| Compound | Symmetry | Functional | Density of states within about 0.2 eV of the Fermi energy [states/eV per atom] | Isotropic shear modulus μ (Hill approximation) [GPa] | Young's modulus E in the Hill approximation [GPa] | C11 [GPa] | C12 [GPa] | C13 [GPa] |
|---|---|---|---|---|---|---|---|---|
| C2MoW | P-3m1 | DFT-PBEsol | 0.330 | 242.8 | 601.1 | 595.5 | 260.1 | 224.7 |